[HSE] ScZr2As (Cmcm), phosphorus-for-arsenic substitution (PAs), 1/6 substitution: near-Fermi-level density of states (DOS, window half-width ≈ 0.4 eV) = 0.626 states/eV per atom
[LDA] Cu5NiSb2 (I4/mmm): near-Fermi-level density of states (DOS, window half-width ≈ 0.4 eV) = 0.396 states/eV per atom
[r²SCAN] TiAlN2 (P3m1): near-Fermi-level density of states (DOS, window half-width ≈ 0.4 eV) = 0.435 states/eV per atom
[rev-vdW-DF2] Pd5SnTe2, free-standing 2D crystal: near-Fermi-level density of states (DOS, window half-width ≈ 0.4 eV) = 0.460 states/eV per atom
[revTPSS] WCr4Ga (F-43m), molybdenum-for-chromium substitution (MoCr), 1/16 substitution: near-Fermi-level density of states (DOS, window half-width ≈ 0.4 eV) = 0.696 states/eV per atom
[GGA-PBEsol] Mg8In (I4/mmm), neutral magnesium vacancy (VMg) (next to 2 In and 10 Mg), 27 atoms per supercell: near-Fermi-level density of states (DOS, window half-width ≈ 0.4 eV) = 0.436 states/eV per atom
[r²SCAN] Pd5S2 (P-1), neutral Pd vacancy (3-fold site), 28-atom cell: near-Fermi-level density of states (DOS, window half-width ≈ 0.4 eV) = 0.572 states/eV per atom
[r2SCAN+D3(BJ)] PdNb2S6 (C2/m), nitrogen-for-sulfur substitution (NS) (site 1 of 3), 1/18 substitution: near-Fermi-level density of states (DOS, window half-width ≈ 0.4 eV) = 0.202 states/eV per atom
[GGA-PBEsol] L12 TaCo3, manganese-for-cobalt substitution (MnCo), 1/24 substitution: near-Fermi-level density of states (DOS, window half-width ≈ 0.4 eV) = 1.067 states/eV per atom, spin polarization near the Fermi level = -0.35 %, net magnetic moment of the simulation cell (spin only) = 1.501 μB, maximum site-projected spin moment = 1.486 μB
[HISS] YFeC (P42/mmc), strontium-for-yttrium substitution (SrY), 1/8 substitution: near-Fermi-level density of states (DOS, window half-width ≈ 0.4 eV) = 0.223 states/eV per atom, spin polarization near the Fermi level = 17.98 %, maximum site-projected spin moment = 2.691 μB
[r²SCAN] NaCd4As3 (R-3m), indium-for-cadmium substitution (InCd) (4-fold site), 1/16 substitution: near-Fermi-level density of states (DOS, window half-width ≈ 0.4 eV) = 0.106 states/eV per atom
[vdW-DF] La5Pd5Zn2 (C2/m): near-Fermi-level density of states (DOS, window half-width ≈ 0.4 eV) = 0.692 states/eV per atom